Simulation summary

Task: estimate the r2SCAN result for Fe4Ni3 (space group P-1).
Answer: ρ 8.41 g/cm3, formation energy ΔEcp relative to the most competing phases 30 meV/atom, cohesive energy (E_coh) 4.71 eV per atom and density of states at the Fermi level 0.69 per eV per atom

Task: estimate the r2SCAN result for BaAgScTe3 (space group Cmcm).
Answer: ρ 6.01 g/cm3, formation energy ΔEcp relative to the most competing phases 24 meV/atom and cohesive energy (E_coh) 3.97 eV per atom

Q: What does PBEsol give for Ta4C3 (space group P6_3/mmc)?
A: The ρ is 14.72 g/cm3, the formation energy ΔEcp relative to the most competing phases is 48 meV/atom and the density of states at the Fermi level is 0.25 per eV per atom.

Task: estimate the r2SCAN result for Ca3GaO (space group Pm-3m).
Answer: ρ 3.15 g/cm3, formation energy ΔEcp relative to the most competing phases 14 meV/atom, cohesive energy (E_coh) 3.90 eV per atom and density of states at the Fermi level 0.31 per eV per atom

Task: estimate the r2SCAN result for Rb4Au3Br (space group Cmcm).
Answer: ρ 5.55 g/cm3 and formation energy ΔEcp relative to the most competing phases 7 meV/atom

Task: estimate the r2SCAN+U result for Mn2IrO6 (space group P42/mnm).
Answer: ρ 7.36 g/cm3 and density of states at the Fermi level 0.15 per eV per atom

Q: What does PBEsol give for BaBiSb (space group P-6m2)?
A: The ρ is 7.19 g/cm3, the formation energy ΔEcp relative to the most competing phases is 87 meV/atom and the density of states at the Fermi level is 0.51 per eV per atom.

Task: estimate the r2SCAN+rVV10 result for GaAl3P4 (space group P3m1).
Answer: ρ 2.80 g/cm3, formation energy ΔEcp relative to the most competing phases 8 meV/atom and cohesive energy (E_coh) 4.22 eV per atom

Q: What does r2SCAN give for CePd6O8 (space group Cmmm)?
A: The ρ is 7.84 g/cm3, the formation energy ΔEcp relative to the most competing phases is 103 meV/atom and the cohesive energy (E_coh) is 4.53 eV per atom.

Q: What does r2SCAN give for BaNi3P7 (space group Imm2)?
A: The ρ is 4.19 g/cm3, the formation energy ΔEcp relative to the most competing phases is 282 meV/atom, the cohesive energy (E_coh) is 3.94 eV per atom and the density of states at the Fermi level is 0.30 per eV per atom.

Task: estimate the r2SCAN+U result for FeSbO3 (space group Pnma).
Answer: ρ 6.36 g/cm3 and formation energy ΔEcp relative to the most competing phases 184 meV/atom

Q: What does r2SCAN+rVV10 give for CaSn4Te5 (space group I4/m)?
A: The ρ is 5.99 g/cm3, the formation energy ΔEcp relative to the most competing phases is 19 meV/atom and the cohesive energy (E_coh) is 3.45 eV per atom.

Task: estimate the r2SCAN result for Sb2O(SO4)2 (space group P4_12_12).
Answer: ρ 3.90 g/cm3, formation energy ΔEcp relative to the most competing phases -9 meV/atom and cohesive energy (E_coh) 4.22 eV per atom

Task: estimate the r2SCAN result for C-type yttrium oxide.
Answer: ρ 5.02 g/cm3 and cohesive energy (E_coh) 7.22 eV per atom
Experimentally, Y2O3 (Ia-3) has a density of 5.01 g/cm³ (theoretical density) and a cohesive energy of 7.27 eV per atom (cubic, atomization enthalpy at 298 K, thermochemical cycle).

Q: What does r2SCAN+rVV10 give for AgRh2Ir3As4Te8 (space group P-3)?
A: The ρ is 9.51 g/cm3, the formation energy ΔEcp relative to the most competing phases is 107 meV/atom, the cohesive energy (E_coh) is 4.22 eV per atom and the density of states at the Fermi level is 0.11 per eV per atom.

Task: estimate the r2SCAN+rVV10 result for Cs2Pd3PtSe6 (space group R-3m).
Answer: ρ 6.28 g/cm3, formation energy ΔEcp relative to the most competing phases 4 meV/atom and cohesive energy (E_coh) 3.83 eV per atom

Task: estimate the optB86b-vdW result for NbWO4 (space group Cmmm).
Answer: ρ 8.22 g/cm3, formation energy ΔEcp relative to the most competing phases 89 meV/atom and density of states at the Fermi level 0.50 per eV per atom

Task: estimate the r2SCAN+rVV10 result for HgPt2Se2S2 (space group P2/m).
Answer: ρ 8.53 g/cm3, formation energy ΔEcp relative to the most competing phases 54 meV/atom and cohesive energy (E_coh) 3.87 eV per atom

Q: What does r2SCAN give for Y4ScRu3 (space group P4/mmm)?
A: The ρ is 6.60 g/cm3, the formation energy ΔEcp relative to the most competing phases is 147 meV/atom, the cohesive energy (E_coh) is 5.16 eV per atom and the density of states at the Fermi level is 0.66 per eV per atom.

Q: What does r2SCAN+rVV10 give for Li2SrCa2Ge2Te4Se2 (space group R-3m)?
A: The ρ is 4.71 g/cm3, the formation energy ΔEcp relative to the most competing phases is 84 meV/atom and the cohesive energy (E_coh) is 3.79 eV per atom.

Q: What does r2SCAN+rVV10 give for LiGa3As2Se2 (space group P-4m2)?
A: The ρ is 4.79 g/cm3, the formation energy ΔEcp relative to the most competing phases is 13 meV/atom and the cohesive energy (E_coh) is 3.51 eV per atom.

Task: estimate the r2SCAN result for Sn2S (space group Imma).
Answer: ρ 4.29 g/cm3, formation energy ΔEcp relative to the most competing phases 178 meV/atom, cohesive energy (E_coh) 3.31 eV per atom and density of states at the Fermi level 0.03 per eV per atom

Q: What does r2SCAN+rVV10 give for CaHfN2 (space group R-3m)?
A: The ρ is 7.94 g/cm3, the formation energy ΔEcp relative to the most competing phases is -187 meV/atom and the cohesive energy (E_coh) is 6.51 eV per atom.

Task: estimate the r2SCAN result for Li4Al20O31 (space group P1).
Answer: ρ 3.58 g/cm3, formation energy ΔEcp relative to the most competing phases 31 meV/atom and cohesive energy (E_coh) 6.18 eV per atom